First-principles data

Calculations on tetraisopropoxohafnium adsorbed on a full inhibitor layer of bis(dimethylamino)dimethylsilane (bound by SiMe2(NMe2)2 + H* → SiC4H12N* + C2H7N; 1.7 per nm²) on amorphous HfO2 with 6.7 OH per nm² (1.19 nm² cell) with optB88-vdW//r2SCAN+rVV10 (remark: not checked against measurements; crowded by its periodic images; one patch of a glass that a learned potential made) yield an energy change on adsorption of the intact molecule (negative if bound) of -1.40 eV.

Calculations on the reaction N-H* + Hf(MeCp)2Me(OMe) → N-Hf(MeCp)2Me* + MeOH (Hf(MeCp)2Me(OMe) = methoxo(methyl)bis(methylcyclopentadienyl)hafnium) on (101) face of α-cristobalite (SiO2) bearing 4.9 NH2 groups per square nanometer (slab cell with a surface area of 1.63 nm²) with r2SCAN+rVV10 (remark: the slab has a lower form; the surface is metastable, as it has a lower form) yield a H–O separation at the saddle point for the bond that forms of 1.09 angstrom, a Hf–N separation at the saddle point for the bond that forms of 2.36 angstrom, a N–H separation at the saddle point for the bond that breaks of 1.46 angstrom, a Hf–O separation at the saddle point for the bond that breaks of 2.31 angstrom, a lower bound on the imaginary frequency of the transition state of 200 cm-1 and a ZPE correction to the transition-state energy, relative to the separated reactants of 0.03 eV.